Computed values

Task: estimate the derived from a search for surface states (r2SCAN) result for GaAl3O6 (R3) (remark: may differ on a face or cut of like energy).
Answer: share of the crystal's semilocal gap that the face keeps 56 %

Task: estimate the derived from a search for surface states (r2SCAN+rVV10) result for Cu2MgSiSe4 (I-42m).
Answer: share of the crystal's semilocal gap that the face keeps 100 %